{"compound": "Tl₂SnTeS₂", "space_group": "Pnma", "system": "(102) surface", "method": "r2SCAN+rVV10", "surface energy σ [J/m^2]": 0.26}
{"compound": "HfNb3O6", "space_group": "R-3", "system": "(21-31) surface", "method": "r²SCAN", "surface energy σ [J/m^2]": 1.31}
{"compound": "Ag₃Au₃Ge₁₀P₁₂", "space_group": "R3m", "system": "(404̄1) surface", "method": "r2SCAN+rVV10", "remark": "may be polar", "surface energy σ [J/m^2]": 1.04}
{"compound": "CaZn₃O₄", "space_group": "Pmn2₁", "system": "(100) surface", "method": "r²SCAN", "surface energy σ [J/m^2]": 1.04}
{"compound": "NO2F", "space_group": "Cc", "system": "(010) surface", "method": "r2SCAN+rVV10", "surface energy σ [J/m^2]": 0.11}
{"compound": "SnSe", "space_group": "R3m", "system": "(123̄2) surface", "method": "r²SCAN", "surface energy σ [J/m^2]": 0.20}
{"compound": "CaIn₄Sn₄", "space_group": "I4/mmm", "system": "(411) surface", "method": "r²SCAN", "surface energy σ [J/m^2]": 0.34}
{"compound": "Sb₂TeS₅", "space_group": "Cmcm", "system": "(100) surface", "method": "r2SCAN+rVV10", "remark": "perhaps lowered by a distortion", "surface energy σ [J/m^2]": 0.20}
{"compound": "MgCrCo₂P₂", "space_group": "P2₁/m", "system": "(112̄) surface", "method": "r²SCAN", "surface energy σ [J/m^2]": 1.40}
{"compound": "luzonite-type Ga₃AlAs₄", "system": "(310) surface", "method": "r²SCAN", "remark": "perhaps lowered by a distortion", "surface energy σ [J/m^2]": 0.98}
{"compound": "NaCa2SbO", "space_group": "P4/mmm", "system": "(100) surface", "method": "r2SCAN+rVV10", "remark": "may be polar", "surface energy σ [J/m^2]": 1.08}
{"compound": "C40 VSi2", "space_group": "P6422", "system": "(21-30) surface", "method": "PBEsol", "surface energy σ [J/m^2]": 2.52}